DFT results

r2SCAN+rVV10 predicts that Au 6-mer on clean Ge(100) reconstructed p(2×2) with buckled dimers (lowest total energy among the structures sampled, no cluster-surface reaction) (remark: this method missed its lab check; rests on an intact structure that is metastable against reacting with the surface) has a formation energy per metal atom (reference: bulk metal) of 0.33 eV, an energy released per atom on forming the adsorbed cluster from free gas-phase atoms (positive if exothermic) of 3.49 eV, a fragmentation energy, N → 4 + 2 atoms, both fragments adsorbed of 1.10 eV and a fragmentation energy, N → 3 + 3 atoms, both fragments adsorbed of 1.15 eV.
LAK on r2SCAN geometries gives a Ga atom (with a share of the trapped electrons; neighbours O at 1.87, 1.88 and 1.93 Å; nearest metal In at 2.66 Å; 2.78 Å from the defect) at interstitial H (charge -1; as a hydroxyl; nearest metals Zn at 2.4 Å, Zn at 2.4 Å, Zn at 2.5 Å, In at 2.7 Å and Ga at 2.8 Å) in am-InGaZnO4 (remark: such values missed their lab check; a learned potential made the glass; metals trap two of the electrons, and in HSE06 such forms are almost never as stable as charge +1; includes a lasting rearrangement of the glass) a ⁷¹Ga C_Q of 22.3 MHz and a quadrupole asymmetry parameter η of 0.55.
r2SCAN+rVV10 predicts that the reaction [C4H9O3P]H* + RuCp2 → [C4H9O3P]Ru(C5H5)* + CpH (RuCp2 = bis(cyclopentadienyl)ruthenium) at a full inhibitor layer of butylphosphonic acid (bound by BuPO3H2 + OH* → PC4H10O3* + H2O; 0.7 per nm²) on methyl-functionalized amorphous SiO2 (model of SiOCH) with 2.8 Si-CH3/nm² and 1.4 OH/nm² (1.45 nm² periodic slab model) (remark: not checked against measurements; one patch of a glass that a learned potential made; the slab may have a lower form) has an apparent activation energy relative to the separated reactants of 1.46 eV, an E_a from the adsorbed state of 2.22 eV, a final-state energy with products adsorbed, relative to reactants at infinite separation of 0.49 eV and a reaction energy to the fully separated products, referenced to the separated reactants of 1.77 eV.
transition-state theory on ωB97M-V//r2SCAN+rVV10 predicts that the reaction O-H* + Hf(NMe2)4 → O-Hf(NMe2)3* + HNMe2 (Hf(NMe2)4 = tetrakis(dimethylamido)hafnium) at a full inhibitor layer of trimethoxy(propyl)silane (bound by Si(nPr)(OMe)3 + H* → SiC5H13O2* + CH4O; 2.5 per nm²), less one molecule per cell, on amorphous HfO2 with 6.7 OH per nm² (1.19 nm² cell, gas at 10 Pa) (remark: not checked against measurements; from a constrained structure, not a true saddle; one patch of a glass that a learned potential made; the top may be a constrained point on the way into the layer; with estimated vibrations) has an Arrhenius activation energy of the reaction from the adsorbed state at 250 °C of 0.71 eV, a log10(k/s⁻¹) from the adsorbed state at 250 °C of 0.6, a log k_b (base 10, backward reaction, s⁻¹) at 250 °C of 6.9 and a log10 of the fraction of impinging molecules that react at 250 °C of -9.4.